Calculated properties

RPBE on rescaled r2SCAN geometries run on Ir in Fm-3m, cubic, substrate-free layer, 1.33 nm thick, parallel to the (111) plane, 6 atomic layers, 300 K, current along [1-21] (remark: not checked against measurements) finished: ballistic conductance per unit width for a Fermi level shift of -0.2 eV = 30.8 G₀/nm, ballistic conductance per unit width for a Fermi level shift of -0.1 eV = 30.7 G₀/nm, ballistic conductance per unit width for a Fermi level shift of +0.1 eV = 30.0 G₀/nm, ballistic conductance per unit width for a Fermi level shift of +0.2 eV = 27.8 G₀/nm
PBEsol + non-self-consistent spin-orbit coupling on rescaled r2SCAN geometries run on Ru in P6_3/mmc, hexagonal, substrate-free layer, 0.68 nm thick, parallel to the (11-20) plane, 5 atomic layers, 300 K, current along [0001] (remark: not checked against measurements; functionals differ widely on its moments) finished: ballistic conductance per unit width for a Fermi level shift of -0.2 eV = 10.2 G₀/nm, ballistic conductance per unit width for a Fermi level shift of -0.1 eV = 11.0 G₀/nm, ballistic conductance per unit width for a Fermi level shift of +0.1 eV = 11.0 G₀/nm, ballistic conductance per unit width for a Fermi level shift of +0.2 eV = 10.5 G₀/nm
r2SCAN run on Al in Fm-3m, cubic, substrate-free layer, 0.8 nm thick, parallel to the (100) plane, 4 atomic layers, 300 K, current along [001] (remark: not checked against measurements) finished: ballistic conductance per unit width for a Fermi level shift of -0.2 eV = 16.3 G₀/nm, ballistic conductance per unit width for a Fermi level shift of -0.1 eV = 16.3 G₀/nm, ballistic conductance per unit width for a Fermi level shift of +0.1 eV = 15.7 G₀/nm, ballistic conductance per unit width for a Fermi level shift of +0.2 eV = 15.4 G₀/nm
r2SCAN run on Cu in Fm-3m, cubic, substrate-free layer, 1.86 nm thick, parallel to the (111) plane, 9 atomic layers, with 9 N atoms/nm² adsorbed in an ordered layer on the top face, 300 K, current along [10-1] (remark: not checked against measurements; the adsorbed layer is unstable against desorbing as molecules) finished: ballistic conductance per unit width for a Fermi level shift of -0.2 eV = 18.7 G₀/nm, ballistic conductance per unit width for a Fermi level shift of -0.1 eV = 18.8 G₀/nm, ballistic conductance per unit width for a Fermi level shift of +0.1 eV = 18.9 G₀/nm, ballistic conductance per unit width for a Fermi level shift of +0.2 eV = 18.5 G₀/nm
PBEsol + non-self-consistent spin-orbit coupling on rescaled r2SCAN geometries run on MoP in P-6m2, hexagonal, substrate-free layer, 1.11 nm thick, parallel to the (0001) plane, 7 atomic layers, both faces Mo-terminated, with 5.5 H atoms/nm² adsorbed in an ordered layer on the top face, 300 K, current along [1-100] (remark: not checked against measurements) finished: ballistic conductance per unit width for a Fermi level shift of -0.2 eV = 9.92 G₀/nm, ballistic conductance per unit width for a Fermi level shift of -0.1 eV = 10.2 G₀/nm, ballistic conductance per unit width for a Fermi level shift of +0.1 eV = 8.98 G₀/nm, ballistic conductance per unit width for a Fermi level shift of +0.2 eV = 8.38 G₀/nm
PBEsol on rescaled r2SCAN geometries run on Al3Sc in Pm-3m, free-standing 0.72 nm thick (110) film, 5 atomic layers, both faces Al-terminated, with 4.2 F atoms/nm² adsorbed in an ordered layer on the top face, 300 K, current along [1-10] (remark: not checked against measurements) finished: ballistic conductance normalised to width = 5.14 G₀/nm, conductance per unit cross-section in the ballistic limit = 0.553 ×10¹⁵ S/m², ratio of ballistic conductance per cross-sectional area to that of the bulk = 0.960, σ/σ_bulk (same constant τ) = 0.604, ballistic conductance relative to the clean film along the same crystal direction = 0.839
RPBE on rescaled PBEsol geometries run on CoAl in Pm-3m, cubic, substrate-free layer, 1.87 nm thick, parallel to the (111) plane, 23 atomic layers, both faces Al-terminated, 300 K, current along [1-21] (remark: not checked against measurements) finished: ballistic conductance normalised to width = 10.8 G₀/nm, conductance per unit cross-section in the ballistic limit = 0.438 ×10¹⁵ S/m², ratio of ballistic conductance per cross-sectional area to that of the bulk = 1.02, σ/σ_bulk (same constant τ) = 0.800
PBEsol on rescaled r2SCAN geometries run on NiSi in Pnma, free-standing 1.17 nm thick (010) film, 7 atomic layers, with 3.5 F atoms/nm² adsorbed in an ordered layer on the top face, 300 K, current along [100] (remark: not checked against measurements) finished: ballistic conductance per unit width for a Fermi level shift of -0.2 eV = 7.14 G₀/nm, ballistic conductance per unit width for a Fermi level shift of -0.1 eV = 7.75 G₀/nm, ballistic conductance per unit width for a Fermi level shift of +0.1 eV = 8.98 G₀/nm, ballistic conductance per unit width for a Fermi level shift of +0.2 eV = 8.57 G₀/nm
PBEsol on rescaled r2SCAN geometries run on RuAl in Pm-3m, cubic, substrate-free layer, 0.78 nm thick, parallel to the (111) plane, 9 atomic layers, both faces Al-terminated, with 6.5 H atoms/nm² adsorbed in an ordered layer on the top face, 300 K, current along [10-1] (remark: not checked against measurements) finished: ballistic conductance normalised to width = 5.93 G₀/nm, conductance per unit cross-section in the ballistic limit = 0.594 ×10¹⁵ S/m², ratio of ballistic conductance per cross-sectional area to that of the bulk = 0.433, σ/σ_bulk (same constant τ) = 0.268, ballistic conductance relative to the clean film along the same crystal direction = 1.14
PBEsol on rescaled r2SCAN geometries run on WSi2 in I4/mmm, free-standing 1.95 nm thick (001) film, 15 atomic layers, both faces Si-terminated and cut 1.29 Å above the next W layer, 300 K, current along [110] (remark: not checked against measurements) finished: ballistic conductance normalised to width = 6.55 G₀/nm, conductance per unit cross-section in the ballistic limit = 0.260 ×10¹⁵ S/m², ratio of ballistic conductance per cross-sectional area to that of the bulk = 1.89, σ/σ_bulk (same constant τ) = 1.39
r2SCAN run on CoSi in P2_13, cubic, substrate-free layer, 1.75 nm thick, parallel to the (100) plane, 32 atomic layers, both faces Co/Si-terminated and cut 1.32 Å above the next Co/Si layer, 300 K, current along the more conductive in-plane <100> axis (remark: not checked against measurements; magnetic here, unlike the bulk, perhaps spuriously; functionals differ widely on its moments) finished: ballistic conductance per unit width for a Fermi level shift of -0.2 eV = 3.79 G₀/nm, ballistic conductance per unit width for a Fermi level shift of -0.1 eV = 3.07 G₀/nm, ballistic conductance per unit width for a Fermi level shift of +0.1 eV = 4.13 G₀/nm, ballistic conductance per unit width for a Fermi level shift of +0.2 eV = 3.94 G₀/nm
PBEsol on rescaled r2SCAN geometries run on Mo in Im-3m, cubic, substrate-free layer, 0.46 nm thick, parallel to the (111) plane, 5 atomic layers, 300 K, current along [10-1] (remark: not checked against measurements; very sensitive to the Fermi level) finished: ballistic conductance per unit width for a Fermi level shift of -0.2 eV = 4.28 G₀/nm, ballistic conductance per unit width for a Fermi level shift of -0.1 eV = 4.99 G₀/nm, ballistic conductance per unit width for a Fermi level shift of +0.1 eV = 0.983 G₀/nm, ballistic conductance per unit width for a Fermi level shift of +0.2 eV = 1.25 G₀/nm
PBEsol run on Co in P6_3/mmc, hexagonal, substrate-free layer, 1.39 nm thick, parallel to the (0001) plane, 7 atomic layers, 300 K, current along [11-20] (remark: not checked against measurements) finished: ballistic conductance per unit width for a Fermi level shift of -0.2 eV = 21.0 G₀/nm, ballistic conductance per unit width for a Fermi level shift of -0.1 eV = 21.1 G₀/nm, ballistic conductance per unit width for a Fermi level shift of +0.1 eV = 20.5 G₀/nm, ballistic conductance per unit width for a Fermi level shift of +0.2 eV = 22.2 G₀/nm
r2SCAN run on NiSi2 in Fm-3m, free-standing 1.14 nm thick (110) film, 6 atomic layers, 300 K, current along [1-10] (remark: not checked against measurements) finished: ballistic conductance per unit width for a Fermi level shift of -0.2 eV = 5.31 G₀/nm, ballistic conductance per unit width for a Fermi level shift of -0.1 eV = 5.21 G₀/nm, ballistic conductance per unit width for a Fermi level shift of +0.1 eV = 4.94 G₀/nm, ballistic conductance per unit width for a Fermi level shift of +0.2 eV = 5.98 G₀/nm
r2SCAN run on TiN in Fm-3m, cubic, substrate-free layer, 1.2 nm thick, parallel to the (110) plane, 8 atomic layers, 300 K, current along [1-10] (remark: not checked against measurements) finished: ballistic conductance per unit width for a Fermi level shift of -0.2 eV = 11.5 G₀/nm, ballistic conductance per unit width for a Fermi level shift of -0.1 eV = 12.0 G₀/nm, ballistic conductance per unit width for a Fermi level shift of +0.1 eV = 11.5 G₀/nm, ballistic conductance per unit width for a Fermi level shift of +0.2 eV = 12.0 G₀/nm
PBEsol on rescaled r2SCAN geometries run on IrAl in Pm-3m, free-standing 1.12 nm thick (111) film, 13 atomic layers, both faces Al-terminated, 300 K, current along [10-1] (remark: not checked against measurements) finished: ballistic conductance per unit width for a Fermi level shift of -0.2 eV = 9.63 G₀/nm, ballistic conductance per unit width for a Fermi level shift of -0.1 eV = 8.97 G₀/nm, ballistic conductance per unit width for a Fermi level shift of +0.1 eV = 7.16 G₀/nm, ballistic conductance per unit width for a Fermi level shift of +0.2 eV = 6.98 G₀/nm
r2SCAN run on CoSi2 in Fm-3m, cubic, substrate-free layer, 0.75 nm thick, parallel to the (110) plane, 4 atomic layers, with 5 O atoms/nm² adsorbed in an ordered layer on the top face, 300 K, current along [001] (remark: not checked against measurements) finished: ballistic conductance normalised to width = 5.50 G₀/nm, conductance per unit cross-section in the ballistic limit = 0.567 ×10¹⁵ S/m², ratio of ballistic conductance per cross-sectional area to that of the bulk = 0.716, σ/σ_bulk (same constant τ) = 0.342, ballistic conductance relative to the clean film along the same crystal direction = 0.859
PBEsol on rescaled r2SCAN geometries run on TiSi2 in Fddd, orthorhombic, substrate-free layer, 1.7 nm thick, parallel to the (001) plane, with a the shortest axis and c the longest, 8 atomic layers, with 5.1 O atoms/nm² adsorbed in an ordered layer on the top face, 300 K, current along [1-10] (remark: not checked against measurements) finished: ballistic conductance normalised to width = 9.63 G₀/nm, conductance per unit cross-section in the ballistic limit = 0.439 ×10¹⁵ S/m², ratio of ballistic conductance per cross-sectional area to that of the bulk = 0.704, σ/σ_bulk (same constant τ) = 0.443, ballistic conductance relative to the clean film along the same crystal direction = 0.941
PBEsol on rescaled r2SCAN geometries run on Rh in Fm-3m, cubic, substrate-free layer, 3.08 nm thick, parallel to the (111) plane, 14 atomic layers, 300 K, current along [10-1] (remark: not checked against measurements; functionals differ widely on its moments) finished: ballistic conductance per unit width for a Fermi level shift of -0.2 eV = 76.8 G₀/nm, ballistic conductance per unit width for a Fermi level shift of -0.1 eV = 74.6 G₀/nm, ballistic conductance per unit width for a Fermi level shift of +0.1 eV = 74.0 G₀/nm, ballistic conductance per unit width for a Fermi level shift of +0.2 eV = 74.7 G₀/nm
PBEsol on rescaled r2SCAN geometries run on Os in P63/mmc, free-standing 1.51 nm thick (0001) film, 7 atomic layers, 300 K, current along [1-100] (remark: not checked against measurements) finished: ballistic conductance normalised to width = 26.5 G₀/nm, conductance per unit cross-section in the ballistic limit = 1.36 ×10¹⁵ S/m², ratio of ballistic conductance per cross-sectional area to that of the bulk = 1.20, σ/σ_bulk (same constant τ) = 1.03
PBEsol on rescaled r2SCAN geometries run on W in Im-3m, cubic, substrate-free layer, 2.92 nm thick, parallel to the (110) plane, 13 atomic layers, 300 K, current along [001] (remark: not checked against measurements) finished: ballistic conductance normalised to width = 39.5 G₀/nm, conductance per unit cross-section in the ballistic limit = 1.06 ×10¹⁵ S/m², ratio of ballistic conductance per cross-sectional area to that of the bulk = 1.07, σ/σ_bulk (same constant τ) = 0.941
r2SCAN run on Ta in Im-3m, free-standing 0.47 nm thick (110) film, 2 atomic layers, 300 K, current along [001] (remark: not checked against measurements) finished: ballistic conductance normalised to width = 13.7 G₀/nm, conductance per unit cross-section in the ballistic limit = 2.27 ×10¹⁵ S/m², ratio of ballistic conductance per cross-sectional area to that of the bulk = 1.29, σ/σ_bulk (same constant τ) = 1.27
PBEsol + non-self-consistent spin-orbit coupling on rescaled r2SCAN geometries run on Ag in Fm-3m, free-standing 4.03 nm thick (111) film, 17 atomic layers, 300 K, current along [10-1] (remark: not checked against measurements) finished: ballistic conductance per unit width for a Fermi level shift of -0.2 eV = 45.6 G₀/nm, ballistic conductance per unit width for a Fermi level shift of -0.1 eV = 46.3 G₀/nm, ballistic conductance per unit width for a Fermi level shift of +0.1 eV = 47.0 G₀/nm, ballistic conductance per unit width for a Fermi level shift of +0.2 eV = 47.3 G₀/nm
PBEsol + non-self-consistent spin-orbit coupling on rescaled r2SCAN geometries run on PtSi in Pnma, orthorhombic, substrate-free layer, 1.12 nm thick, parallel to the (100) plane, 16 atomic layers, both faces Si-terminated and cut 0.96 Å above the next Pt layer, 300 K, current along [010] (remark: not checked against measurements) finished: ballistic conductance per unit width for a Fermi level shift of -0.2 eV = 7.02 G₀/nm, ballistic conductance per unit width for a Fermi level shift of -0.1 eV = 6.25 G₀/nm, ballistic conductance per unit width for a Fermi level shift of +0.1 eV = 5.90 G₀/nm, ballistic conductance per unit width for a Fermi level shift of +0.2 eV = 5.32 G₀/nm
r2SCAN run on RuSi in Pm-3m, cubic, substrate-free layer, 0.42 nm thick, parallel to the (111) plane, 5 atomic layers, both faces Si-terminated, 300 K, current along [10-1] (remark: not checked against measurements) finished: ballistic conductance per unit width for a Fermi level shift of -0.2 eV = 3.97 G₀/nm, ballistic conductance per unit width for a Fermi level shift of -0.1 eV = 4.24 G₀/nm, ballistic conductance per unit width for a Fermi level shift of +0.1 eV = 5.07 G₀/nm, ballistic conductance per unit width for a Fermi level shift of +0.2 eV = 4.35 G₀/nm
RPBE on rescaled r2SCAN geometries run on MoSi2 in I4/mmm, tetragonal, substrate-free layer, 1.17 nm thick, parallel to the (001) plane, 9 atomic layers, both faces Si-terminated and cut 1.29 Å above the next Mo layer, with 9.7 H atoms/nm² adsorbed in an ordered layer on the top face, 300 K, current along [010] (remark: not checked against measurements) finished: ballistic conductance normalised to width = 5.52 G₀/nm, conductance per unit cross-section in the ballistic limit = 0.361 ×10¹⁵ S/m², ratio of ballistic conductance per cross-sectional area to that of the bulk = 3.24, σ/σ_bulk (same constant τ) = 2.06, ballistic conductance relative to the clean film along the same crystal direction = 1.52
PBEsol on rescaled r2SCAN geometries run on TiSi in Pnma, orthorhombic, substrate-free layer, 0.65 nm thick, parallel to the (100) plane, 8 atomic layers, both faces Ti-terminated and cut 0.86 Å above the next Si layer, 300 K, current along [001] (remark: not checked against measurements; very sensitive to the Fermi level) finished: ballistic conductance per unit width for a Fermi level shift of -0.2 eV = 4.24 G₀/nm, ballistic conductance per unit width for a Fermi level shift of -0.1 eV = 1.45 G₀/nm, ballistic conductance per unit width for a Fermi level shift of +0.1 eV = 3.38 G₀/nm, ballistic conductance per unit width for a Fermi level shift of +0.2 eV = 5.05 G₀/nm
PBEsol on rescaled r2SCAN geometries run on WC in P-6m2, hexagonal, substrate-free layer, 1.17 nm thick, parallel to the (11-20) plane, 8 atomic layers, 300 K, current along [1-100] (remark: not checked against measurements; functionals differ widely on its moments) finished: ballistic conductance per unit width for a Fermi level shift of -0.2 eV = 4.70 G₀/nm, ballistic conductance per unit width for a Fermi level shift of -0.1 eV = 4.53 G₀/nm, ballistic conductance per unit width for a Fermi level shift of +0.1 eV = 6.23 G₀/nm, ballistic conductance per unit width for a Fermi level shift of +0.2 eV = 6.15 G₀/nm
r2SCAN run on RhAl in Pm-3m, free-standing 4 nm thick (110) film, 19 atomic layers, 300 K, current along [001] (remark: not checked against measurements) finished: ballistic conductance per unit width for a Fermi level shift of -0.2 eV = 21.9 G₀/nm, ballistic conductance per unit width for a Fermi level shift of -0.1 eV = 23.5 G₀/nm, ballistic conductance per unit width for a Fermi level shift of +0.1 eV = 26.3 G₀/nm, ballistic conductance per unit width for a Fermi level shift of +0.2 eV = 29.6 G₀/nm
r2SCAN run on TaN in P-6m2, hexagonal, substrate-free layer, 0.72 nm thick, parallel to the (0001) plane, 5 atomic layers, both faces Ta-terminated, with 6.7 Cl atoms/nm² adsorbed in an ordered layer on the top face, 300 K, current along [11-20] (remark: not checked against measurements; a slightly lower magnetic state may exist; the adsorbed atoms are so close that they probably repel and overlap) finished: ballistic conductance normalised to width = 4.63 G₀/nm, conductance per unit cross-section in the ballistic limit = 0.498 ×10¹⁵ S/m², ratio of ballistic conductance per cross-sectional area to that of the bulk = 13.9, σ/σ_bulk (same constant τ) = 11.1
PBEsol on rescaled r2SCAN geometries run on Mo3Al in Pm-3n, cubic, substrate-free layer, 0.68 nm thick, parallel to the (100) plane, 5 atomic layers, both faces Al/Mo-terminated, 300 K, current along the more conductive in-plane <100> axis (remark: not checked against measurements; functionals differ widely on its moments) finished: ballistic conductance per unit width for a Fermi level shift of -0.2 eV = 8.77 G₀/nm, ballistic conductance per unit width for a Fermi level shift of -0.1 eV = 7.64 G₀/nm, ballistic conductance per unit width for a Fermi level shift of +0.1 eV = 7.86 G₀/nm, ballistic conductance per unit width for a Fermi level shift of +0.2 eV = 8.03 G₀/nm
r2SCAN run on CuAl2 in I4/mcm, tetragonal, substrate-free layer, 3.96 nm thick, parallel to the (110) plane, 37 atomic layers, both faces Al-terminated and cut 1.35 Å above the next Al layer, 300 K, current along [1-1-1] (remark: not checked against measurements) finished: ballistic conductance normalised to width = 39.1 G₀/nm, conductance per unit cross-section in the ballistic limit = 0.766 ×10¹⁵ S/m², ratio of ballistic conductance per cross-sectional area to that of the bulk = 0.802, σ/σ_bulk (same constant τ) = 0.643